First-principles data

r2SCAN+rVV10 predicts that CoCp2 adsorbed on θ-TaN(0001), with a full layer of NH in the places of the next N (1.12 intact molecules per nm²) (remark: the program warned about an electronic state; an idealized termination) has a nearest nonbonded approach of adsorbate H to surface Ta of 3.46 Å.